Calculated properties

Q: What does r²SCAN give for the (010) surface plane of orthorhombic HfZr2TiN2 (Amm2) (3.8 Å thick film)?
A: The electron work function is 3.5 eV.

Q: What does HISS give for the (110) surface plane of tetragonal Ca3ZrPd4 (P4/mmm) (12.0 Å thick film)?
A: The electron work function is 3.3 eV.

Task: estimate the v2-sregTM result for the (010) surface of ZrPtGe (Pnma) (7.9 Å film).
Answer: electron work function 4.4 eV

Task: estimate the HSEsol result for the (010) surface plane of orthorhombic MgNiSi (Pnma) (11.9 Å thick film).
Answer: electron work function 4.6 eV

Q: What does SG4 give for the (010) surface plane of orthorhombic Sc3RhGaAl2Sn2 (Amm2) (12.0 Å thick film)?
A: The electron work function is 3.6 eV.

Q: What does HSEsol give for a (001) film of Ir2Rh (about 11 Å thick, with Ag for the outermost Rh)?
A: The electron work function is 5.2 eV.

Task: estimate the HSE03 result for the (001) surface plane of tetragonal Ta3Au2 (I4/mmm) (22.8 Å thick film).
Answer: electron work function 4.9 eV

Q: What does vdW-DF-C09 give for the (001) surface plane of monoclinic ZrTiN (C2/m) (4.9 Å thick film)?
A: The electron work function is 3.3 eV.

Task: estimate the HSE06 result for the (110) surface plane of orthorhombic MnGaB (Cmmm) (11.1 Å thick film).
Answer: electron work function 4.4 eV

Q: What does r²SCAN give for the (11-20) surface plane of rhombohedral BaPdCuGa (R3m) (6.6 Å thick film)?
A: The electron work function is 2.8 eV.

Task: estimate the LDA result for the (110) surface plane of tetragonal NiZnAl4 (I41/amd) (8.2 Å thick film).
Answer: electron work function 4.5 eV

Task: estimate the LDA result for a slab model of the (010) surface of CrPt5 (ca. 12 Å thick, outermost platinum exchanged for nickel).
Answer: electron work function 4.5 eV

Task: estimate the HISS result for the (10-10) surface plane of hexagonal Zr3NiCu2Al3 (P-62m) (22.5 Å thick film).
Answer: electron work function 3.3 eV

Q: What does EV93 give for the (010) surface plane of monoclinic ScHf5C6 (C2/m) (4.9 Å thick film)?
A: The electron work function is 3.3 eV.

Q: What does r2SCAN+SOC give for the (001) surface plane of orthorhombic V11Ir (Immm) (18.7 Å thick film)?
A: The electron work function is 4.9 eV.

Q: What does r²SCAN give for the (110) surface plane of tetragonal HfTi3C2N2 (P4mm) (6.5 Å thick film)?
A: The electron work function is 3.3 eV.